First-principles data

the reaction COOH* → COH* + O* on Ru(10-11) was studied in harmonic transition-state theory on rev-vdW-DF2 (remark: this method missed its lab check on barriers), where its decadic logarithm of the forward rate coefficient in s⁻¹ at 200 °C equals 6.2, its decadic logarithm of the forward rate coefficient in s⁻¹ at 300 °C equals 7.4, its decadic logarithm of the forward rate coefficient in s⁻¹ at 400 °C equals 8.3 and its lg(k_rev/s⁻¹) at 300 °C, site-normalised, unit coverages equals -2.3.

the reaction Ir(CH2CHCH2)3* → Ir(CH2CHCH2)2(CH2CHCH)* + H* on Al/Ir-terminated IrAl(110) was studied in harmonic transition-state theory on optB88-vdW//rev-vdW-DF2 (remark: the same calculation in rev-vdW-DF2 missed its lab check on barriers; the barrier may be too low, as DFT didn't follow the whole path), where its decadic logarithm of the forward rate coefficient in s⁻¹ at 200 °C equals 10.4, its decadic logarithm of the forward rate coefficient in s⁻¹ at 300 °C equals 10.8, its decadic logarithm of the forward rate coefficient in s⁻¹ at 400 °C equals 11.2, its lg(k_rev/s⁻¹) at 300 °C, site-normalised, unit coverages equals -10.3 and its log10 γ at 300 °C, γ = reaction probability per gas-surface collision equals -1.0.

Within harmonic transition-state theory on optB88-vdW//rev-vdW-DF2, the elementary step CFO* + * → CO* + F* on Co(0001) (remark: the same calculation in rev-vdW-DF2 missed its lab check on barriers) is found to have a decadic logarithm of the forward rate coefficient in s⁻¹ at 200 °C of 10.8, a decadic logarithm of the forward rate coefficient in s⁻¹ at 300 °C of 11.2, a decadic logarithm of the forward rate coefficient in s⁻¹ at 400 °C of 11.5 and a lg(k_rev/s⁻¹) at 300 °C, site-normalised, unit coverages of -1.5.

F–P bond scission in PF* to give F* and P* on CsCl-structured RuSi(110) with mixed Ru/Si termination was studied in harmonic transition-state theory on optB88-vdW//rev-vdW-DF2 (remark: the same calculation in rev-vdW-DF2 missed its lab check on barriers), where its decadic logarithm of the forward rate coefficient in s⁻¹ at 200 °C equals 9.9, its decadic logarithm of the forward rate coefficient in s⁻¹ at 300 °C equals 10.4, its decadic logarithm of the forward rate coefficient in s⁻¹ at 400 °C equals 10.8 and its lg(k_rev/s⁻¹) at 300 °C, site-normalised, unit coverages equals 4.6.

the reaction SiCl* → Cl* + Si* on Si-terminated C54-TiSi2(111) was studied in harmonic transition-state theory on rev-vdW-DF2 (remark: this method missed its lab check on barriers), where its decadic logarithm of the forward rate coefficient in s⁻¹ at 200 °C equals 8.3, its decadic logarithm of the forward rate coefficient in s⁻¹ at 300 °C equals 9.1 and its decadic logarithm of the forward rate coefficient in s⁻¹ at 400 °C equals 9.7.

Within harmonic transition-state theory on optB88-vdW//rev-vdW-DF2, the reaction N2* → 2 N* on Si-terminated TiSi(210) (axes b < c < a) (remark: the same calculation in rev-vdW-DF2 missed its lab check on barriers) is found to have a decadic logarithm of the forward rate coefficient in s⁻¹ at 200 °C of 2.6, a decadic logarithm of the forward rate coefficient in s⁻¹ at 300 °C of 4.1, a decadic logarithm of the forward rate coefficient in s⁻¹ at 400 °C of 5.2, a lg(k_rev/s⁻¹) at 300 °C, site-normalised, unit coverages of -9.9 and a log10 γ at 300 °C, γ = reaction probability per gas-surface collision of -5.1.

Within harmonic transition-state theory on RPBE//rev-vdW-DF2, Al(CH3)3I* → Al(CH3)3* + I* on the Al-terminated Al3Ti(110) surface (remark: only an estimate, as no saddle converged) is found to have a decadic logarithm of the forward rate coefficient in s⁻¹ at 200 °C of 12.7, a decadic logarithm of the forward rate coefficient in s⁻¹ at 300 °C of 12.8, a decadic logarithm of the forward rate coefficient in s⁻¹ at 400 °C of 13.0 and a lg(k_rev/s⁻¹) at 300 °C, site-normalised, unit coverages of 12.5.

Within harmonic transition-state theory on r²SCAN+rVV10//rev-vdW-DF2, C2H5* + O* -> CH3CH* + OH* on Mo (111) (remark: the same calculation in rev-vdW-DF2 missed its lab check on barriers) is found to have a log10 of the forward rate constant in site⁻¹ s⁻¹ at 200 °C and unit coverages of 0.9, a log10 of the forward rate constant in site⁻¹ s⁻¹ at 300 °C and unit coverages of 3.0, a log10 of the forward rate constant in site⁻¹ s⁻¹ at 400 °C and unit coverages of 4.6 and a lg(k_rev/s⁻¹) at 300 °C, site-normalised, unit coverages of 8.0.

Within harmonic transition-state theory on rev-vdW-DF2, the decomposition of adsorbed RhF to Rh and F adatoms on Rh(111) precovered with 6.0 × 10¹⁴ N atoms/cm² (1.01 nm² of surface per periodic cell) (remark: this method missed its lab check on clean surfaces' barriers; the layer has a lower arrangement that the search missed) is found to have a decadic logarithm of the forward rate coefficient in s⁻¹ at 200 °C of 3.8, a decadic logarithm of the forward rate coefficient in s⁻¹ at 300 °C of 5.3, a decadic logarithm of the forward rate coefficient in s⁻¹ at 400 °C of 6.3 and a lg(k_rev/s⁻¹) at 300 °C, site-normalised, unit coverages of 8.9.

MoONCl3(ad) → MoOCl3(ad) + N(ad) on β-Mo2N(001) (Mo/N-terminated) was studied in harmonic transition-state theory on optB88-vdW//rev-vdW-DF2 (remark: the same calculation in rev-vdW-DF2 missed its lab check on barriers; the saddle has no imaginary mode on a rigid slab; the program warned about an electronic state), where its decadic logarithm of the forward rate coefficient in s⁻¹ at 200 °C equals -3.8, its decadic logarithm of the forward rate coefficient in s⁻¹ at 300 °C equals -0.9, its decadic logarithm of the forward rate coefficient in s⁻¹ at 400 °C equals 1.1 and its lg(k_rev/s⁻¹) at 300 °C, site-normalised, unit coverages equals -13.0.

Within harmonic transition-state theory on r²SCAN+rVV10//rev-vdW-DF2, the dissociation step *CH3C(N)NC → *CH3CN + *CN on the (110) facet of CoAl terminated by both Al and Co (remark: the same calculation in rev-vdW-DF2 missed its lab check on barriers; the energy of spin polarization is rev-vdW-DF2's; the program warned about an electronic state; the slab's lower magnetic state isn't used) is found to have a decadic logarithm of the forward rate coefficient in s⁻¹ at 200 °C of 4.9, a decadic logarithm of the forward rate coefficient in s⁻¹ at 300 °C of 6.3 and a decadic logarithm of the forward rate coefficient in s⁻¹ at 400 °C of 7.3.

Within harmonic transition-state theory on RPBE//rev-vdW-DF2, the reaction CH3C(CH)NH* → CH3C(CH)N* + H* on Al/Ni-terminated NiAl(110) is found to have a decadic logarithm of the forward rate coefficient in s⁻¹ at 200 °C of -3.3, a decadic logarithm of the forward rate coefficient in s⁻¹ at 300 °C of -0.6, a decadic logarithm of the forward rate coefficient in s⁻¹ at 400 °C of 1.4 and a lg(k_rev/s⁻¹) at 300 °C, site-normalised, unit coverages of 3.0.

Within harmonic transition-state theory on RPBE//rev-vdW-DF2, the elementary step IrF3* + * → IrF2* + F* on Ir(111) is found to have a decadic logarithm of the forward rate coefficient in s⁻¹ at 200 °C of 9.0, a decadic logarithm of the forward rate coefficient in s⁻¹ at 300 °C of 9.8, a decadic logarithm of the forward rate coefficient in s⁻¹ at 400 °C of 10.3 and a lg(k_rev/s⁻¹) at 300 °C, site-normalised, unit coverages of 8.6.

the reaction Ti(N(CH3)2)(NH3)(Cp)* → Ti(N(CH3)2)(NH2)(Cp)* + H* on N/Ti-terminated TiN(100) was studied in harmonic transition-state theory on RPBE//rev-vdW-DF2, where its decadic logarithm of the forward rate coefficient in s⁻¹ at 200 °C equals 9.1, its decadic logarithm of the forward rate coefficient in s⁻¹ at 300 °C equals 9.6, its decadic logarithm of the forward rate coefficient in s⁻¹ at 400 °C equals 10.0 and its lg(k_rev/s⁻¹) at 300 °C, site-normalised, unit coverages equals 2.1.

the dissociation of adsorbed CH2 into adsorbed CH and H on Ni/Si-terminated NiSi(010) (b < a < c setting) was studied in harmonic transition-state theory on RPBE//rev-vdW-DF2, where its decadic logarithm of the forward rate coefficient in s⁻¹ at 200 °C equals 4.4, its decadic logarithm of the forward rate coefficient in s⁻¹ at 300 °C equals 5.9, its decadic logarithm of the forward rate coefficient in s⁻¹ at 400 °C equals 7.0 and its lg(k_rev/s⁻¹) at 300 °C, site-normalised, unit coverages equals 7.7.

Within harmonic transition-state theory on optB88-vdW//rev-vdW-DF2, CH2NC(a) → CH2(a) + CN(a) at the Si-terminated CoSi2(111) surface (remark: the same calculation in rev-vdW-DF2 missed its lab check on barriers) is found to have a decadic logarithm of the forward rate coefficient in s⁻¹ at 200 °C of 3.4, a decadic logarithm of the forward rate coefficient in s⁻¹ at 300 °C of 5.2, a decadic logarithm of the forward rate coefficient in s⁻¹ at 400 °C of 6.5 and a lg(k_rev/s⁻¹) at 300 °C, site-normalised, unit coverages of 2.8.

Within harmonic transition-state theory on RPBE//rev-vdW-DF2, dissociation of adsorbed Si2 into 2 Si adatoms on the Al-terminated Al3Ta(110) surface is found to have a decadic logarithm of the forward rate coefficient in s⁻¹ at 200 °C of 5.0, a decadic logarithm of the forward rate coefficient in s⁻¹ at 300 °C of 6.4, a decadic logarithm of the forward rate coefficient in s⁻¹ at 400 °C of 7.4 and a lg(k_rev/s⁻¹) at 300 °C, site-normalised, unit coverages of 11.3.

loss of iodine to the surface, cyclo[CH(SiI)CHCHCHCH]* → cyclo[CH(Si)CHCHCHCH]* + I*, on Ni-terminated δ-Ni2Si(100) (axes b < a < c) was studied in harmonic transition-state theory on optB88-vdW//rev-vdW-DF2 (remark: the same calculation in rev-vdW-DF2 missed its lab check on barriers), where its decadic logarithm of the forward rate coefficient in s⁻¹ at 200 °C equals 11.0, its decadic logarithm of the forward rate coefficient in s⁻¹ at 300 °C equals 11.2, its decadic logarithm of the forward rate coefficient in s⁻¹ at 400 °C equals 11.4 and its lg(k_rev/s⁻¹) at 300 °C, site-normalised, unit coverages equals 4.0.

Within harmonic transition-state theory on RPBE//rev-vdW-DF2, the reaction MoO2Cl* → MoOCl* + O* on Si-terminated Mo5Si3(110) (remark: the saddle has no imaginary mode on a rigid slab) is found to have a decadic logarithm of the forward rate coefficient in s⁻¹ at 200 °C of 12.7, a decadic logarithm of the forward rate coefficient in s⁻¹ at 300 °C of 12.9, a decadic logarithm of the forward rate coefficient in s⁻¹ at 400 °C of 13.1 and a lg(k_rev/s⁻¹) at 300 °C, site-normalised, unit coverages of 10.0.

CHCN(a) → CH(a) + CN(a) at the Al-terminated RuAl(100) surface was studied in harmonic transition-state theory on rev-vdW-DF2 (remark: this method missed its lab check on barriers), where its decadic logarithm of the forward rate coefficient in s⁻¹ at 200 °C equals -7.2, its decadic logarithm of the forward rate coefficient in s⁻¹ at 300 °C equals -3.8, its decadic logarithm of the forward rate coefficient in s⁻¹ at 400 °C equals -1.3 and its lg(k_rev/s⁻¹) at 300 °C, site-normalised, unit coverages equals 3.3.

Within harmonic transition-state theory on optB88-vdW//rev-vdW-DF2, the reaction CH3CH(CH3)NC(CH3)NC(CH3)CH3* → CH3CH(CH3)NC(CH3)NC(CH2)CH3* + H* on Co/Si-terminated CoSi(100) (remark: the same calculation in rev-vdW-DF2 missed its lab check on barriers) is found to have a decadic logarithm of the forward rate coefficient in s⁻¹ at 200 °C of 9.9, a decadic logarithm of the forward rate coefficient in s⁻¹ at 300 °C of 10.5, a decadic logarithm of the forward rate coefficient in s⁻¹ at 400 °C of 10.9, a lg(k_rev/s⁻¹) at 300 °C, site-normalised, unit coverages of 7.1 and a log10 γ at 300 °C, γ = reaction probability per gas-surface collision of 0.0.

the reaction SiBr2Cl* → SiBrCl* + Br* on Si-terminated tetragonal MoSi2(112) was studied in harmonic transition-state theory on rev-vdW-DF2 (remark: this method missed its lab check on barriers), where its decadic logarithm of the forward rate coefficient in s⁻¹ at 200 °C equals 11.4, its decadic logarithm of the forward rate coefficient in s⁻¹ at 300 °C equals 11.6, its decadic logarithm of the forward rate coefficient in s⁻¹ at 400 °C equals 11.7 and its lg(k_rev/s⁻¹) at 300 °C, site-normalised, unit coverages equals 8.0.

Within harmonic transition-state theory on RPBE//rev-vdW-DF2, the reaction H2* → 2 H* on Al/Sc-terminated Al3Sc(111) precovered with 10.3 H per nm² (1.16 nm² of surface per periodic cell) is found to have a decadic logarithm of the forward rate coefficient in s⁻¹ at 200 °C of 4.7, a decadic logarithm of the forward rate coefficient in s⁻¹ at 300 °C of 6.0, a decadic logarithm of the forward rate coefficient in s⁻¹ at 400 °C of 7.0, a lg(k_rev/s⁻¹) at 300 °C, site-normalised, unit coverages of 6.6 and a log10(sr) at 300 °C, with sr the reactive sticking coefficient without blocking by the layer of -9.6.

Within harmonic transition-state theory on r²SCAN+rVV10//rev-vdW-DF2, the reaction W(C6H6)2* + O* → W(cyclo[CCHCHCHCHCH])(C6H6)* + OH* on W(110) (remark: the same calculation in rev-vdW-DF2 missed its lab check on barriers) is found to have a log10 of the forward rate constant in site⁻¹ s⁻¹ at 200 °C and unit coverages of -1.7, a log10 of the forward rate constant in site⁻¹ s⁻¹ at 300 °C and unit coverages of 0.7, a log10 of the forward rate constant in site⁻¹ s⁻¹ at 400 °C and unit coverages of 2.5 and a lg(k_rev/s⁻¹) at 300 °C, site-normalised, unit coverages of -30.8.